DFT results

Cr$_5$NiSe$_8$ [No. 10]; DFT-PBEsol (remark: doubtful); density of states N(E) averaged over approximately E$_F$ ± 0.4 eV: 0.449 states/eV per atom; electron spin polarization in an energy window around E$_F$: 52.80 %; largest on-site spin moment: 3.001 Bohr magnetons
B$_3$AlNP$_3$ [No. 38]; SevenNet-0 (machine-learned potential); incompressibility: 142 GPa
TiMoTaC$_3$ [No. 156]; DFT (r2SCAN); density of states N(E) averaged over approximately E$_F$ ± 0.2 eV: 0.388 states/eV per atom
C2HI5 [Pnma], at 1.5 GPa; PBE0-1/3+SOC; computed band-gap energy: 3.32 eV
Ni$_5$Si$_3$ [No. 65]; RPA@PBEsol (remark: doubtful: it includes the strain energy of another functional's geometry); ΔE$_f$: -0.37 eV atom⁻¹
Rb$_2$SBr$_4$ [No. 139], +4.5% shear strain between [100] and [001]; G0W0+BSE; E$_b$ (lowest direct exciton): 2.040 eV
Si4H8N2S2 [C2/c], -3% biaxial strain in the (100) plane, other dimensions held; DD-r2SCANH; computed direct band gap: 6.107 eV
CsSnBr$_3$ [No. 127]; hybrid DFT (HSE06); median photon energy of the optical transitions: 5.217 eV
TiFe$_2$Sn [No. 123]; DFT (r2SCAN); Voigt–Reuss–Hill shear modulus: 126.2 GPa; Young's modulus (Voigt–Reuss–Hill average): 312.2 GPa; elastic modulus C$_{11}$: 354.6 GPa; elastic modulus C$_{12}$: 117.2 GPa; elastic modulus C$_{13}$: 122.4 GPa; elastic modulus C$_{33}$: 351.6 GPa
Ca$_2$Pt$_2$Al [No. 71], +1.5% uniaxial strain along [001]; DFT-PBEsol; computed band-gap energy: 0.00 eV
PbSi$_4$O$_9$ [No. 188]; DFT-PBEsol; lowest optical-branch frequency at the BZ center (negative for an imaginary mode): 16.83 cm⁻¹; average ε$_∞$: 3.382; isotropically averaged refractive index n(λ → ∞): 1.839; n$_e$ − n$_o$: -0.071
NiPt [Pmma], at 3 GPa; DFT (r2SCAN); computed band-gap energy: 0.00 eV [experiment: Pt0.5Ni0.5 (alloy, disordered fcc, Fm-3m) at ambient pressure: band gap = 0 eV (a metal, no gap)]
Y$_2$NbVO$_8$ [No. 119], +1% biaxial strain in the (110) plane; DD-RSH-CAM; computed band-gap energy: 6.56 eV
URh2Si2 [P4/nmm]; hybrid DFT (HSE06) (remark: doubtful: it includes the strain energy of another functional's geometry); ΔE$_f$: -1.19 eV atom⁻¹
MoGa$_{12}$ [No. 204]; hybrid DFT (HSE06); density of states N(E) averaged over approximately E$_F$ ± 0.4 eV: 0.241 states/eV per atom
La2FeHgO6 [R-3], on the lattice of La2FeZnO6; DFT (r2SCAN); density of states N(E) averaged over approximately E$_F$ ± 0.2 eV: 0.646 states/eV per atom; electron spin polarization in an energy window around E$_F$: -55.32 %; largest on-site spin moment: 2.558 Bohr magnetons